When Ti2Ag3 (I4/mmm) (at 15 GPa) is calculated with rMS-RPBEl, the net moment is 0.39 μB per atom.
When Ca2AlBiO6 (I4/m) is calculated with HSE06 hybrid DFT, the energy of formation is -2.30 eV per atom.
When LiAg2MoO3F3 (R3) is calculated with DFT-LDA (remark: doubtful: it includes the strain energy of another functional's geometry), the energy of formation is -1.92 eV per atom.
We ran mBEEF on MoNbS₄ (No. 38) and found that its density of states within about 0.4 eV of the Fermi level is 0.369 states/eV per atom.
We ran r2SCAN meta-GGA on Zr₃NO (No. 148) (strained +2.25% in shear between [11̄00] and [0001]) and found that its mean distance to the nearest neighbour is 2.246 Å, its shortest distance from N to its first shell of neighbours is 2.230 Å and its longest distance from N to its first shell of neighbours is 2.307 Å.
When Ti₄GaC₃ (No. 194) (+2% (0001) biaxial strain, out-of-plane dimension fixed) is calculated with r2SCAN meta-GGA, the density of states within about 0.4 eV of the Fermi level is 0.248 states/eV per atom, the energy relative to the unstrained cell is 14.08 meV/atom and the mean in-plane stress, positive in tension is 9.196 GPa.
When Mg₅PdIn₂ (No. 139) is calculated with HSE06 hybrid DFT, the calculated band gap is 0.00 eV.
When O (No. 67) is calculated with OFR2 (remark: doubtful: it includes the strain energy of another functional's geometry), the energy relative to the C2/m structure is -20.24 meV/atom.
We ran DFT (PBEsol) on Cd4Te3Se (P-43m) (+0.8% biaxial strain in the (001) plane) and found that its hole mass (harmonic mean over directions) is 0.135 m_e, its energy relative to the unstrained cell is 0.468 meV/atom and its mean in-plane stress, positive in tension is 0.329 GPa.
When Hf₄Pt₄Zn₃Cd (No. 2) (-1.2% isotropic strain within the (010) plane) is calculated with MACE-MPA-0 (machine-learned potential), the volume is 17.4 Å³ per atom.
When IrNiAg₃Pt₂ (No. 8) is calculated with SevenNet-l3i5 (machine-learned potential), the shear modulus (Hill average) is 37.85 GPa, the Young's modulus (Hill average) is 104.5 GPa, the Poisson's ratio (Hill average) is 0.381, the longitudinal speed of sound in a polycrystal is 3.698 km/s, the transverse speed of sound in a polycrystal is 1.622 km/s and the elastic Debye temperature is 216.8 K.
When Sr₃NiO₄ (No. 221) (in the Sr₃PbO₄ lattice) is calculated with HSE06 hybrid DFT, the mean electron mass is 0.26 electron masses.
When AgCuSn (I4/mmm) is calculated with DFT-LDA, the density of states within about 0.2 eV of the Fermi level is 0.314 states/eV per atom.
When Ta₂Re₄Mo (No. 12) is calculated with r²SCAN+SOC, the energy of formation is -0.14 eV per atom.
We ran vdW-DF-cx on GaSb₂Se (No. 160) (strained +3.6% in shear between [0001] and [112̄0]) and found that its calculated band gap is 0.00 eV.
We ran EAM (force field) on TaPd₂Cu (No. 139) (remark: doubtful: it relaxed to a cell whose proportions differ from the given one's by over 8%; without LO-TO splitting) and found that its top optical phonon is 213 cm⁻¹.
We ran DFT (PBEsol) on Ag₂Au₃In (No. 5) and found that its energy of formation is -0.11 eV per atom.
When ordered In₀.₈Ga₀.₂P (No. 82) is calculated with DFT-LDA, the lowest optical phonon at the zone centre (negative if imaginary) is 77.62 cm⁻¹.
We ran DFT (PBEsol) on MoCu (No. 166) and found that its energy of formation is 0.34 eV per atom.
When ReW₃S₄Se₄ (No. 44) is calculated with r²SCAN+SOC, the density of states within about 0.4 eV of the Fermi level is 0.196 states/eV per atom.
We ran SCAN on In₂Si₄O₁₁ (No. 2) and found that its calculated smallest direct gap is 2.876 eV.
When Ga2Al6P6BiSb (Cm) (at 1 GPa) is calculated with DFT (PBEsol) (remark: doubtful: the average over energy may be far from the value at the Fermi level itself, and can even change the other way), the density of states within about 0.4 eV of the Fermi level is 0.123 states/eV per atom.
When C₂N₄O₄S₃ (No. 15) (-1% isotropic strain within the (001) plane) is calculated with rVV10, the calculated band gap is 1.51 eV.
We ran DFT (PBEsol) on wolframite-type InVO4 (P2/c) (-1% biaxial strain in the (100) plane) and found that its mean electron mass is 2.49 electron masses.